r2SCAN+rVV10 predicts that the reaction Zn* + 2 F* + 2 SiCl4(g) → Zn vacancy + ZnCl2(g) + 2 SiFCl3(g) at a top Zn atom (originally bonded to 5 F) on ZnF2(101) (1.32 nm² cell) (remark: this method missed its lab check on which materials etch) has an energy of the overall reaction per atom removed of 1.32 eV.
rev-vdW-DF2 gives the band of the O-H stretch of weakly hydrogen-bonded OH bonded to Hf and Si (one mode per cell) at the reacting site after the step O-HfBr3* + NH3 → O-HfBr2(NH2)* + HBr (earlier: HfBr4 binds at O-H and loses Br as HBr) on OH-terminated α-cristobalite SiO2(101) with 4.9 single Si-OH groups per nm² (in-plane cell area of 1.6 nm²) (remark: such values missed their lab check in r2SCAN+rVV10; the product may have lower forms) a harmonic frequency of 3539 1/cm.
rev-vdW-DF2 gives atomic H adsorbed on Ru(10-15) precovered with 3.0 tmm per nm² (1.35 nm² cell, tmm: trimethylenemethane) (remark: the search may have missed a lower arrangement of the layer) a nearest-neighbour H_ads–Ru_surf distance of 1.88 angstrom.
r2SCAN + transition-state theory predicts that interstitial H in amorphous InGaZnO4 (cooled at 270 K/ps) (168-atom sample no. 3) (remark: a learned potential made the glass; not checked against measurements) has a hydrogen/deuterium diffusion coefficient ratio, DH/DD, at 100 °C of 1.2, a hydrogen/deuterium diffusion coefficient ratio, DH/DD, at 200 °C of 1.2, a hydrogen/deuterium diffusion coefficient ratio, DH/DD, at 300 °C of 1.2 and a hydrogen/deuterium diffusion coefficient ratio, DH/DD, at 400 °C of 1.2.
rev-vdW-DF2 predicts that CH3CH2OH/IrO2(110) (bare surface) (coverage 0.83 per nm², reacted: split into C2H5O (on Ir) and H (on O), 1 O-H bond opened) (remark: the same calculation in r2SCAN+rVV10 missed its lab check; the thin slab distorts; other products may be lower) has an energy change on reactive adsorption of the gas-phase molecule (negative if exothermic) of -2.64 eV.
r²SCAN gives a Zn atom (bonded to 3 O; 3.53 Å from the defect) at an O vacancy holding one H (charge +1; as H on metal; the missing O was bonded to 1 Ga and 3 Zn; nearest metals Ga at 1.8 Å, Zn at 2.0 Å, Zn at 2.5 Å, Zn at 2.7 Å and Ga at 3.2 Å) in amorphous gallium-zinc oxide (1:5 Ga:Zn) (remark: such values missed their lab check; a learned potential made the glass) a ⁶⁷Zn quadrupole coupling constant (C_Q) of 58.3 MHz and an EFG asymmetry parameter η of 0.11.
rev-vdW-DF2 predicts that WO2F2 on Si-terminated tetragonal WSi2(112) in the presence of preadsorbed oxygen (4.8 × 10¹⁴ atoms/cm²) (in-plane cell area 1.24 nm²) (remark: the surface itself rearranges) has a shortest W-W bond length at the adsorbate/surface interface of 2.56 angstrom, a nearest-neighbour W_ads–Si_surf distance of 2.64 angstrom, a nearest-neighbour F_ads–Si_surf distance of 1.71 angstrom, a nearest-neighbour O_ads–Si_surf distance of 1.69 angstrom, a longest W–F bond in the adsorbed species of 2.32 angstrom and a longest W–O bond in the adsorbed species of 1.86 angstrom.
r²SCAN gives a periodically ordered alloy containing 1 Be_Ge per 16 Ge lattice sites in Ge (space group Fd-3m, cubic) (electrically neutral R3m cell of Ge15Be, tensile test along [111], fully relaxed apart from the imposed strain) a relative change in volume ΔV/V0 under 1% tensile strain of 0.8 %, a relative change in volume ΔV/V0 under 2.5% tensile strain of 1.7 %, a relative change in volume ΔV/V0 under 5% tensile strain of 3.0 %, a relative change in volume ΔV/V0 under 7.5% tensile strain of 4.3 %, a relative change in volume ΔV/V0 under 10% tensile strain of 6.2 % and a relative change in volume ΔV/V0 under 12.5% tensile strain of 8.0 %.
r2SCAN on HSE06 geometries predicts that interstitial Ir (Ir_i) in beta-Si3N4 (charge 0, spin 1/2, about C1 symmetry, nucleus: N with 3 Si at 1.74 to 1.79 Å and 1 Ir at 2.43 Å, 2.43 Å from the atom with the most spin) (remark: in a test radical the isotropic part was over 25% off the all-electron value) has an isotropic hyperfine parameter A_iso of ¹⁴N of 32.8 MHz and a ¹⁴N anisotropic hyperfine constant b (A∥ = a + 2b) of 7.25 MHz.
rev-vdW-DF2 gives an ordered monolayer of the thiol C12H23F3S (R-SH → RS* + H*, R = 12,12,12-trifluorododecyl, H* on a surface anion) on clean (-111) surface of monoclinic ZrO2 (coverage 4.51 molecules nm⁻², 2 per surface cell) (remark: not checked against measurements; protons moved, so the layer isn't quite the equation's product) a grafting energy per molecule from the vapour onto the ungrafted surface (favourable when negative) of -1.79 eV and a SAM formation energy per area vs the unfunctionalized surface and gas-phase precursor (favorable when negative) of -8.1 eV/nm².
PBEsol ΔSCF on r2SCAN+rVV10 geometries predicts that a surface Co atom (bonded to 9 Co, and to B and Cl of the adsorbate; 0.1 Å above the adsorbate-free surface's top heavy atom; one of 3 alike) beside the adsorbed product of the step BCl3 → BCl2* + Cl* on bare Co(0001) (coverage 1.19 per nm²) (remark: its lab check passed, but had no case like this; the product may have lower forms; about the mean of a spin-split line) has a Co 2p3/2 BE shift from the substrate signal of -0.08 eV.
r²SCAN predicts that the H–O complex (H_i–O_i) in cubic Y2O3 (space group Ia-3, cubic) (charge -1, C1 symmetry, atom: the defect's O, with 1 H, 4 Y and 6 O as neighbours) has a largest principal self-force constant with all other atoms frozen of 44.1 eV/Å², an intermediate principal value of the onsite force-constant tensor Φii (all other atoms clamped) of 10.2 eV/Å² and a self-force constant along the softest principal axis with the rest of the lattice frozen of 8.99 eV/Å².
HSE predicts that a vacant O site near the interface of orthorhombic-phase HfO2(100) on amorphous SiO2 (0.4 Å into orthorhombic HfO2 from interface 2, site bonded to 2 Hf) (remark: one site in one model; this method missed its lab check; includes rebonding) has a total mass-weighted displacement, 0/-2 of 9.8 amu^½ Å.
PBEsol ΔSCF on r2SCAN+rVV10 geometries gives a C atom (in C2H6Ga; bonded to 3 H and Ga; one of 2 alike) of the adsorbed product of the step O-H* + GaMe3 → O-GaMe2* + CH4 on hydroxylated wurtzite ZnO(10-10), with 3.0 terminal OH, 3.0 bridging OH and 3.0 H2O per nm² (coverage 0.75 per nm²) (remark: not checked against measurements; the product may have lower forms) an EB(C 1s) − EB(C 1s, C bonded to 3 H and Ga in gas-phase GaMe3) of -1.18 eV.
GGA-PBEsol gives a random distribution of Cr on the Mo sublattice of Mo (space group Im-3m, cubic) (6.0 defects per 100 lattice sites, initialized ferromagnetically) an approximate Mo share of the projected DOS at the Fermi level of 89 % and an approximate Cr share of the projected DOS at the Fermi level of 11 %.
DLPNO-CCSD(T)/CBS//B3LYP-D4 plus ωB97M-V/SMD solvation gives the aqueous cleavage of the Si-C bond of SiF3-C≡CH (a cluster model of a low-k film, as made or after a plasma) by OH⁻ (3 additional explicit water molecules, 1 M etchant, associative mechanism) (remark: this method missed its lab check; no saddle was found, so a constrained structure stands in for it) a ΔG‡(TS1) vs. separated reactants (Si–O formation + H transfer, 25 °C) of 36.0 kJ/mol.